[r2SCAN] La3MgZn (space group Cmcm): density of states at the Fermi energy = 0.82 per eV per atom
[HSE06] CsUI6 (space group R-3): calculated direct band gap = 1.89 eV
[r2SCAN] CsRbPtF6 (space group P-31c): atomic volume = 21.4 Å^3/atom
[r²SCAN+rVV10] Ba2MgAu3Bi4 (space group P-4m2): bare intraband plasma frequency ħω_p = 3.58 eV, lowest principal unscreened plasma frequency = 0.84 eV, lowest plasmon energy ħω_pl = 11.10 eV, solar-weighted absorptance of an optically thick sample = 49 %, luminous transmittance of a 10 nm thick film = 26 %, hyperbolic window width = 0.07 eV